wurtzite BeO, stress-free, uniform polarization reversal through the layered hexagonal structure / r2SCAN (remark: the same calculation in r2SCAN+rVV10 missed its lab check; the saddle didn't fully converge; real films switch at far lower fields) / intrinsic switching field from the maximum slope of the energy path, forward: 50.0 MV/cm / backward-switching intrinsic E_c, from the steepest gradient of the energy–polarization path: 51.5 MV/cm
Hf0.5Zr0.5O2 (polar orthorhombic Pca2₁) doped with Y on 12.5% of the cation sublattice and charge-balanced by vacancies on 3.12% of O sites, film orientation (111), biaxial strain +2%, one Hf14Zr14Y4O62 SQS, switching path: uniform, via Pbcm, oxygen through the cation planes / r2SCAN (remark: the same calculation in r2SCAN+rVV10 missed its lab check; the polar phase is strongly distorted; real films switch at far lower fields) / intrinsic switching field from the maximum slope of the energy path, forward: 22.4 MV/cm / backward-switching intrinsic E_c, from the steepest gradient of the energy–polarization path: 24.3 MV/cm
Hf0.75Zr0.25O2 (polar orthorhombic Pca2₁) doped with Sc on 12.5% of the cation sublattice and charge-balanced by vacancies on 3.12% of O sites, stress-free, one Hf21Zr7Sc4O62 SQS, homogeneous ferroelectric reversal along the tetragonal-mediated path / r²SCAN+rVV10 (remark: this method missed its lab check; real films switch at far lower fields) / intrinsic switching field from the maximum slope of the energy path, forward: 6.4 MV/cm / backward-switching intrinsic E_c, from the steepest gradient of the energy–polarization path: 5.8 MV/cm
polar orthorhombic (Pca21) Hf0.25Zr0.75O2 with La on 6.25% of the cation sites and compensating vacancies on 1.56% of the O sites, stress-free, one quasi-random Zr23Hf7La2O63 cell, uniform polarization reversal through the tetragonal structure / PBEsol (remark: the same calculation in r2SCAN+rVV10 missed its lab check; real films switch at far lower fields) / intrinsic switching field from the maximum slope of the energy path, forward: 8.1 MV/cm / backward-switching intrinsic E_c, from the steepest gradient of the energy–polarization path: 4.3 MV/cm
ZrO2 (polar orthorhombic Pca2₁) doped with Nd on 6.25% of the cation sublattice and charge-balanced by vacancies on 1.56% of O sites, ε = 0% (biaxial), (111) film, Zr30Nd2O63 SQS supercell, uniform P reversal, spacer and polar layers trading places / LDA (remark: the same calculation in r2SCAN+rVV10 missed its lab check; real films switch at far lower fields) / intrinsic switching field from the maximum slope of the energy path, forward: 7.1 MV/cm / backward-switching intrinsic E_c, from the steepest gradient of the energy–polarization path: 4.7 MV/cm
wurtzite AlN with Mg on 18.8% of the cation sites and compensating vacancies on 6.25% of the N sites, fully relaxed, one Al39Mg9N45 SQS, uniform switching through the layered hexagonal (P6_3/mmc) structure / PBEsol (remark: the same calculation in r2SCAN+rVV10 missed its lab check; real films switch at far lower fields) / intrinsic switching field from the maximum slope of the energy path, forward: 14.6 MV/cm / backward-switching intrinsic E_c, from the steepest gradient of the energy–polarization path: 14.8 MV/cm
polar orthorhombic (Pca21) ZrO2 with Ga on 6.25% of the cation sites and compensating vacancies on 1.56% of the O sites, (111) film at 0% biaxial strain, one quasi-random Zr30Ga2O63 cell, uniform polarization reversal with oxygen crossing the cation planes, through Pbcm / r2SCAN (remark: the same calculation in r2SCAN+rVV10 missed its lab check; real films switch at far lower fields) / intrinsic switching field from the maximum slope of the energy path, forward: 15.3 MV/cm / backward-switching intrinsic E_c, from the steepest gradient of the energy–polarization path: 14.0 MV/cm
wurtzite Al0.75Sc0.25N:Hf with 6.25% cation-site substitution and 2.08% of cation sites vacant for charge compensation, (0001) epitaxial film, biaxial strain of -1%, alloy modelled by one Al32Sc12Hf3N48 SQS, spatially uniform P reversal passing through hexagonal BN-like layers / LDA (remark: the same calculation in r2SCAN+rVV10 missed its lab check; real films switch at far lower fields) / intrinsic switching field from the maximum slope of the energy path, forward: 21.0 MV/cm / backward-switching intrinsic E_c, from the steepest gradient of the energy–polarization path: 20.5 MV/cm